{"formula": "amorphous InGaZnO4", "case": "In atom (bonded to 6 O; to 5 O without the defect; 3.59 Å from the defect) at interstitial H (charge -1; as H on metal; nearest metals In at 1.8 Å, Zn at 2.0 Å, Ga at 2.9 Å, Ga at 3.0 Å and Ga at 3.2 Å)", "xc": "HSE06 on r2SCAN geometries", "remark": "such values missed their lab check, which had only other elements; a learned potential made the glass; usually not the lowest form at this charge; includes a lasting rearrangement of the glass", "quadrupole coupling C_Q of ¹¹⁵In [MHz]": -302}